DFT results

Si(001)-(2×1):H surface (termination intact outside the sites involved), band of the twist of SiH2 bonded to C and Cl (one mode per cell) at the reacting site after the step SiH2Cl2(g) → SiH2Cl* + Cl* (at the two atoms of one dimer (bare Si and bare C)), 2.4 nm² surface cell
functional: r2SCAN+rVV10
remark: not checked against measurements; the product may have lower forms
infrared intensity (per cell, field normal to the surface): 0.2 km/mol

bare Ir(111), band of the in-plane vibration of H bonded to three Ir (mixed with the rock of CH2 bonded to two Ir; the higher in wavenumber of 2 such; one mode per cell) at the reacting site after the step Me* → CH2* + H* (earlier: Me is adsorbed alone), 1.0 nm² cell
functional: r2SCAN+rVV10
remark: not checked against measurements; other bonds also changed, which the equation doesn't show; the product may have lower forms
infrared intensity (per cell, field normal to the surface): 0.3 km/mol

β-Si3N4(0001) with 6.0 NH2 and 6.0 NH per nm², band of the free N-H stretch of hydrogen-bonded NH2 bonded to Si (the lower in wavenumber of 2 such; one mode per cell) at the reacting site before the step N-H* + N-Hf(NH2)3* → (N)2Hf(NH2)2* + NH3 (earlier: HfCl4 binds at N-H and loses Cl as HCl, then NH3 replaces the grafted group's Cl with NH2, releasing HCl (three times)), 1.5 nm² cell
functional: rev-vdW-DF2
remark: not checked against measurements
infrared intensity (per cell, field normal to the surface): 0.2 km/mol

bare Ru(0001), band of the antisymmetric deformation of CH3 bonded to N (the lower in wavenumber of 2 such; 2 modes per cell) at the reacting site before the step SiMe3* → SiMe2* + Me* (earlier: SiMe3(NMe2) dissociates at its bond to NMe2), 1.0 nm² cell
functional: r2SCAN+rVV10
remark: not checked against measurements
infrared intensity (per cell, field normal to the surface): 0.0 km/mol

a-InGaZnO$_4$ surface at a coverage of 6.9 OH/nm², band of the bend of OH bonded to Al and In (one mode per cell) at the reacting site before the step O-H* + O-AlMe2* → (O)2AlMe* + CH4 (earlier: AlMe3 monomer binds at O-H and loses Me as CH4), 1.2 nm² surface cell
functional: GGA-PBEsol
remark: not checked against measurements; one small patch, and a learned potential made the glass
infrared intensity (per cell, field normal to the surface): 67 km/mol

Si$_{0.5}$Ge$_{0.5}$(100)-(2×1):H (one H bonded to each dimer atom), band of the scissor of CH2 bonded to C and N (mixed with the antisymmetric deformation of CH3 bonded to C; 2 modes per cell) at the reacting site after the step Si-H* + Hf(NEtMe)4 → Si-Hf(NEtMe)3* + HNEtMe, 1.2 nm² surface cell
functional: GGA-PBEsol
remark: not checked against measurements; one random arrangement of the alloy; the product may have lower forms; rough, from few k-points
infrared intensity (per cell, summed over both in-plane directions): 9.1 km/mol

clean hexagonal La$_2$O$_3$(0001), band of the symmetric C-H stretch of CH3 bonded to N (one mode per cell) at the reacting site after the step SiMe3(NMe2) → SiMe3* + NMe2*, 1.2 nm² surface cell
functional: GGA-PBEsol
remark: not checked against measurements; the product may have lower forms; rough, from few k-points
infrared intensity (per cell, summed over both in-plane directions): 52 km/mol

hydroxylated α-cristobalite SiO$_2$(101) (single silanols, 4.9 OH/nm²), band of the bend of OH bonded to Hf and Si (one mode per cell) at the reacting site after the step Hf-O-H* + SiH(NMe2)3 → Hf-O-SiH(NMe2)2* + HNMe2 (earlier: HfCl4 binds at O-H and loses Cl as HCl, then H2O replaces the grafted group's Cl with OH, releasing HCl (three times)), 1.6 nm² surface cell
functional: GGA-PBEsol
remark: not checked against measurements; the product may have lower forms; rough, from few k-points
infrared intensity (per cell, summed over both in-plane directions): 210 km/mol

adsorbate-free Mo(110), band of the umbrella of CH3 bonded to Si (one mode per cell) at the reacting site after the step SiHMe3 → SiMe3* + H*, 1.1 nm² surface cell
functional: r2SCAN+rVV10
remark: not checked against measurements; the product may have lower forms
infrared intensity (per cell, field normal to the surface): 1.9 km/mol

adsorbate-free Au(111), band of the rock of CH3 bonded to N (the 2nd highest in wavenumber of 4 such; one mode per cell) at the reacting site after the step SiMe3(NMe2) → SiMe3* + NMe2*, 1.2 nm² surface cell
functional: GGA-PBEsol
remark: not checked against measurements; the real surface's full reconstruction is left out; the product may have lower forms
infrared intensity (per cell, field normal to the surface): 0.0 km/mol

HfO$_2$(-111) (monoclinic, hydroxylated, terminal OH 2.3/nm², bridging OH 2.3/nm²), band of the Hf-O stretch of O bonded to Hf and Mo (mixed with the Mo-O stretch of O bonded to three Hf and Mo; the higher in wavenumber of 2 such; one mode per cell) at the reacting site after the step O-MoO2Cl* + H2O → O-MoO2(OH)* + HCl (earlier: MoO2Cl2 binds at O-H and loses Cl as HCl), 1.3 nm² surface cell
functional: r2SCAN+rVV10
remark: not checked against measurements; the product may have lower forms
infrared intensity (per cell, field normal to the surface): 31 km/mol

hydroxylated alpha-Al$_2$O$_3$ (0001) carrying 15.3 × 10¹⁴ bridging OH/cm², band of the Ru-C stretch of C bonded to three C and Ru (mixed with the antisymmetric Ru-C stretch of CH bonded to two C and Ru; one mode per cell) at the reacting site after the step O-H* + Ru(EtCp)2 → O-Ru(EtCp)* + EtCpH, 1.4 nm² surface cell
functional: GGA-PBEsol
remark: not checked against measurements; the product may have lower forms; rough, from few k-points
infrared intensity (per cell, summed over both in-plane directions): 21 km/mol

clean Si$_{0.25}$Ge$_{0.75}$(001)-2×1, band of the twist of SiH2 bonded to C and Si (mixed with the bend of SiH bonded to two Ge and Si; rock of CH3 bonded to Si; one mode per cell) at the reacting site after the step SiH3CH3(g) → SiH2CH3* + H* (at the two atoms of one dimer (bare Si and bare Si)), 2.5 nm² surface cell
functional: rev-vdW-DF2
remark: not checked against measurements; the product may have lower forms
infrared intensity (per cell, field normal to the surface): 0.1 km/mol

adsorbate-free W(110), band of the symmetric Si-C stretch of CH3 bonded to Si and W (one mode per cell) at the reacting site after the step SiMe3(NMe2) → SiMe3* + NMe2*, 1.1 nm² surface cell
functional: GGA-PBEsol
remark: not checked against measurements; the product may have lower forms
infrared intensity (per cell, field normal to the surface): 2.6 km/mol

bare Al(111), band of the skeletal bend at C bonded to Mo and O (mixed with the skeletal bend at Mo bonded to three Al and five C; the 4th highest in wavenumber of 4 such; one mode per cell) at the reacting site after the step Mo(CO)6 → Mo(CO)5* + CO*, 1.1 nm² cell
functional: r2SCAN+rVV10
remark: not checked against measurements; the product may have lower forms
infrared intensity (per cell, field normal to the surface): 0.0 km/mol

adsorbate-free Cu(111), band of the skeletal bend at NH bonded to C and two Cu (mixed with the bend of NH bonded to C and two Cu; one mode per cell) at the reacting site after the step aniline → NHPh* + H* (aniline dissociates at a bond to H), 0.9 nm² surface cell
functional: GGA-PBEsol
remark: not checked against measurements; the product may have lower forms
infrared intensity (per cell, field normal to the surface): 1.1 km/mol

clean, 2×1-reconstructed (001) face of germanium, band of the bend of GeH bonded to three Ge (2 modes per cell) at the reacting site after the step AsH3(g) → AsH2* + H* (at the two atoms of one dimer (bare Ge and bare Ge)), 2.6 nm² surface cell
functional: r2SCAN+rVV10
remark: not checked against measurements; the product may have lower forms
infrared intensity (per cell, field normal to the surface): 0.7 km/mol

bare InP(110), band of the In-N stretch of N bonded to two C and In (mixed with the skeletal bend at N bonded to two C and In; one mode per cell) at the reacting site after the step SiMe3(NMe2) → SiMe3* + NMe2*, 1.5 nm² surface cell
functional: rev-vdW-DF2
remark: not checked against measurements; the product may have lower forms
infrared intensity (per cell, field normal to the surface): 1.4 km/mol